DFT-PBEsol gives rhombohedral ordered Mg0.4Zn0.6O [No. 160] an average volume per atom of 11.9 Å3/atom.